DFT results

* orthorhombic manganese(II) selenide (Pmm2), substitutional Ga impurity at the Mn site (Ga$_{\mathrm{Mn}}$) (7-fold site), 1 in every 12 substituted: r²SCAN a 3.757 Å, unit-cell edge length b 11.46 Å, length of lattice vector c 6.444 Å, avg. dopant–NN distance (7 neighbors) 2.777 Å, volume change per atom -2.925 %
* hexagonal AlMgZr (P$\bar{6}$2m): r²SCAN a 7.889 Å, length of lattice vector c 3.320 Å
* hexagonal GaInO$_3$ (P6$_1$): r²SCAN a 6.006 Å, length of lattice vector c 15.22 Å, density 4.872 g/cm³, mean NN distance 1.887 Å, mean bond length at the In site for 5-fold coordination 2.133 Å
* orthorhombic magnesium silicon nitride (Pna2$_1$), substitutional Re impurity at the Mg site (Re$_{\mathrm{Mg}}$), 12.5% Re-doped: HSE a 5.246 Å, unit-cell edge length b 6.537 Å, length of lattice vector c 4.947 Å, avg. dopant–NN distance (4 neighbors) 2.176 Å, volume change per atom 0.330 %
* tetragonal V$_5$W$_4$ (I4/mmm), substitutional Mn impurity at the vanadium site (Mn$_{\mathrm{V}}$) (8-fold site), 1 in every 15 substituted: r²SCAN a 9.159 Å, length of lattice vector c 3.063 Å, avg. dopant–NN distance (8 neighbors) 2.620 Å, volume change per atom -0.810 %
* orthorhombic Ba$_2$Cl$_6$Sr (Immm): GGA-PBEsol a 5.041 Å, unit-cell edge length b 7.135 Å, length of lattice vector c 15.07 Å
* hexagonal CHfSZr (P$\bar{6}$m2), substitutional Ge impurity at the C site (Ge$_{\mathrm{C}}$), 1 in every 8 substituted: r²SCAN a 3.454 Å, length of lattice vector c 12.16 Å, avg. dopant–NN distance (6 neighbors) 2.524 Å, volume change per atom 3.401 %
* FePd2Ni5 (Pbam), Al substituting for Fe, 1 in 4: GGA-PBEsol a 5.092 Å, unit-cell edge length b 10.20 Å, length of lattice vector c 3.601 Å, avg. dopant–NN distance (12 neighbors) 2.560 Å, volume change per atom 0.289 %
* cubic Mo$_5$W$_3$ (Im$\bar{3}$m), substitutional Pb impurity at the Mo site (Pb$_{\mathrm{Mo}}$) (next to 8 Mo), 1 in every 20 substituted: r²SCAN a 6.340 Å, avg. dopant–NN distance (8 neighbors) 2.828 Å, volume change per atom 1.172 %
* HfPt4Ni3 (C2/m), Al substituting for Ni (next to 4 Ni and 8 Pt), 1 in 12: r²SCAN a 5.533 Å, unit-cell edge length b 5.534 Å, length of lattice vector c 7.930 Å, avg. dopant–NN distance (12 neighbors) 2.698 Å, volume change per atom 0.458 %
* cubic CaPd$_7$ (Fm$\bar{3}$m): r²SCAN a 7.963 Å
* Mg2Zn3Se2Te3 (Cm), Al substituting for Zn (site 1 of 3), 1 in 9: r²SCAN a 7.482 Å, unit-cell edge length b 4.290 Å, length of lattice vector c 17.75 Å, avg. dopant–NN distance (4 neighbors) 2.651 Å, volume change per atom 1.451 %